diamond cubic Si [Fd-3m], Ge on Si's site next to interstitial H, charge +1, nearly C3v symmetry, local vibrational mode: the only one, an asymmetric Si-H-Ge stretch by RPBE at r2SCAN's lattice (remark: the structure may be metastable in r2SCAN; rough, as the stretch pulls hard on its neighbours) -> harmonic wavenumber (64-site cell, one k-point) 2033 cm-1
amorphous SiO2 slab bearing 4.1 OH per square nanometer of surface, band of the Si-O stretch of OH bonded to Si (mixed with the motion of the slab's own bonds; the lower in wavenumber of 2 such; one mode per cell) at the reacting site before the step O-H* + O-SiMe2(NMe2)* → (O)2SiMe2* + HNMe2 (earlier: SiMe2(NMe2)2 binds at O-H and loses NMe2 as HNMe2), 1.5 nm² cell by r2SCAN+rVV10 (remark: such values missed their lab check in r2SCAN+rVV10; one small patch, and a learned potential made the glass) -> harmonic wavenumber 935 cm-1, harmonic wavenumber with D in place of H 927 cm-1